* N dangling bond (backed by two Si) with added H near the interface of SiO2 on Si3N4 (model 2), 1.2 Å from interface 2 on the amorphous Si₃N₄ side: HISS (remark: one site in one model; a metastable level in HSE06; the glass itself may hold the carrier; a lower structure may be missing; the same calculation in HSE06 missed its lab check) trap energy E_T − E_V for the +2/+1 transition, with respect to the a-Si₃N₄ valence band 0.77 eV